First-principles data

Within PET-MAD-S 1.6 (machine-learned potential), rhombohedral ordered Mg0.375Cd0.625S (R3m) is found to have a formation enthalpy of -1.1 eV atom⁻¹.
orthorhombic MnPdPt2O6 (Cmmm) was studied in mBEEF (remark: not the ground state; doubtful: it includes the strain energy of another functional's geometry), where its energy relative to the composition-weighted average of MnPt3O6 and MnPd3O6 in their Cmmm forms equals -37.61 meV per atom.
rhombohedral ordered Sc0.5Al0.5N (R-3m) (+2% equibiaxial strain in (0001)) was studied in PBEsol on HSE06 bands+SOC, where its isotropically averaged electron mobility μ_e at 300 K equals 349.3 cm²/Vs, its average electron mobility μ_e parallel to the strain plane at 300 K equals 383.7 cm²/Vs and its μ_e,⊥(300 K) along the strain-plane normal equals 280.6 cm²/Vs.
Y3Au3Ag3Al2Ga (Imm2) was studied in HSE06 hybrid DFT, where its formation enthalpy equals -0.6 eV atom⁻¹.
Within r2SCAN meta-GGA, ε-Bi2O3 (-1.5% equibiaxial strain in (100)) is found to have an out-of-plane strain normal to (100) of 1.823 %.
hexagonal TiNbSnC (P6_3mc) was studied in GGA-PBEsol (remark: without LO-TO splitting), where its highest optical phonon frequency at Γ equals 634 cm^-1.
Within GGA-PBEsol, orthorhombic Ti2MoWGe4Si4 (C222) is found to have a bulk modulus K of 166 GPa.
Within r2SCAN meta-GGA, tetragonal NbCu2Ag (P4/mmm) (remark: doubtful) is found to have a ρ(300 K) of 26 μΩ·cm.
Within r2SCAN meta-GGA, β-BeO ((110)-plane biaxial strain: +4.5%, cell clamped out of plane) is found to have a lowest ω_opt(Γ) (< 0 if imaginary) of 206.8 cm^-1, a direction-averaged optical dielectric constant of 2.904 and a zero-frequency electronic refractive index (directional average) of 1.704. Measurements on unstrained BeO (P63mc) find an electronic permittivity of 2.95 (square of refractive index). Measurements on unstrained BeO (hexagonal, P63mc) find a refractive index of 1.72 (at 589 nm).
Within DFT-LDA, trigonal HfTaNbC3 (P-3m1) is found to have a formation enthalpy of -0.8 eV atom⁻¹.
trigonal ZrW2O8 (P-3m1) was studied in HSE06+BSE, where its binding energy of the first direct exciton equals 1.411 eV, its lowest bright exciton energy equals 3.812 eV and its n(589 nm) with excitonic effects equals 1.990.
tetragonal AuIn3As2Te2 (P-4m2) (shear strain of +4.5% between the [110] and [001] directions) was studied in r2SCAN meta-GGA (remark: without LO-TO splitting), where its highest optical phonon frequency at Γ equals 209 cm^-1.